Computed values

Crystal, Symmetry, Case, Functional, Remark, Density of states within about 0.4 eV of the Fermi level [states/eV per atom]
orthorhombic W2MoGe2Si4, Imm2, "neutral vacancy on the Ge sublattice (VGe), 27-atom host supercell", TPSS, -, 0.358
Ru, Fm-3m, "neutral Ru vacancy, 27-atom cell", DFT-LDA, -, 1.024
TiW2SnS8, C2/m, -, r2SCAN+rVV10, -, 0.395
Sn2SiC, Pmn21, -, DFT (PBEsol), -, 0.349
RuIr2NiSi8, Cmmm, -, r2SCAN meta-GGA, -, 0.335
tetragonal indium(III) antimonide, P4/mmm, -, PW91+SOC, -, 0.579
monoclinic Ta3WSi2, C2, "Si-site As (AsSi) (next to 2 Si and 8 Ta), with 25% arsenic", DFT (PBE), "doubtful: the average over energy may be far from the value at the Fermi level itself, and can even change the other way", 0.646
trigonal Zr4Al2CN, P-3m1, -, optB88-vdW, -, 0.380
WTiTe4, P-6m2, "Bi substituting for Te (next to 3 Ti), 6.25% Bi", rev-vdW-DF2, "doubtful: the average over energy may be far from the value at the Fermi level itself, and can even change the other way", 0.507
HfSnS4, -, "S-site Cl (ClS) (next to 2 Hf and 1 Sn) in a sheet, with 12.5% chlorine", MS2, -, 0.158
hexagonal NbSiC2, P6_3mc, "C-site N (NC) (next to 3 Nb and 1 Si), 1/16 substitution", DFT-LDA, -, 0.387
Na3N, P6/mmm, "O substituting for N, 25% O", DFT-LDA, -, 0.122